OsTlCl5 in P-1 by r2SCAN+rVV10 => net spin moment 0.00 μB/atom
MnU6 in I4/mcm by DFT-r2SCAN => net spin moment 0.28 μB/atom
Mo2ZnCuO8 in P1 by r2SCAN+U => net spin moment 0.08 μB/atom
GaPt3V12 in Pmmm by DFT-r2SCAN => net spin moment 0.00 μB/atom
Zn20Ir2Ce in Fd-3m by DFT-r2SCAN => net spin moment 0.04 μB/atom
Ni8MnSc3 in R3m by DFT-r2SCAN => net spin moment 0.45 μB/atom
Rb2CuCoCl6 in C2/m by r2SCAN+U => net spin moment 0.20 μB/atom
IrNiMg2As2 in Ibam by DFT-r2SCAN => net spin moment 0.00 μB/atom